DFT results

PET-OMAD-S (machine-learned potential) gives Sc5In4Sn (space group P4/mmm) (remark: without LO-TO splitting) a top zone-centre optical mode of 209 cm⁻¹.
EAM (force field) predicts that tetragonal CoPt3Ni12 (space group P4/mmm) (remark: without LO-TO splitting) has a top zone-centre optical mode of 304 cm⁻¹.
SG4 gives CuMgAlSe3 (space group Cm) (remark: without LO-TO splitting) a top zone-centre optical mode of 379 cm⁻¹.
PET-MAD-S 1.6 (machine-learned potential) predicts that PbSn4S2Te3 (space group I4/mmm) (remark: without LO-TO splitting) has a top zone-centre optical mode of 193 cm⁻¹.
PBEsol predicts that rhombohedral Ag2FeSe2O6 (space group R-3m) (remark: not the ground state; without LO-TO splitting) has a top zone-centre optical mode of 687 cm⁻¹.
MACE-MPA-0+D3(BJ) (machine-learned potential) predicts that CH8N4O4Se (space group P-1) (remark: without LO-TO splitting) has a top zone-centre optical mode of 3351 cm⁻¹.
r2SCAN+D3(BJ) gives monoclinic C2H6Zn (space group P2_1/c) (remark: without LO-TO splitting) a top zone-centre optical mode of 3108 cm⁻¹.
LDA gives GaAl3P3Bi (space group R3m) (remark: without LO-TO splitting) a top zone-centre optical mode of 412 cm⁻¹.